rutile stannic oxide, In atom occupying a Sn lattice site, charge 0, spin 1/2, about Cs symmetry, nucleus: Sn with 6 O at 2.04 to 2.08 Å, 4.89 Å from the atom with the most spin, mean of 2 alike by PBEsol on HSE06 geometries (remark: the isotropic part lacks core polarization) -> ¹¹⁹Sn isotropic hyperfine parameter 23.6 MHz, anisotropic ¹¹⁹Sn hyperfine coupling constant b (A∥ = a + 2b) -0.14 MHz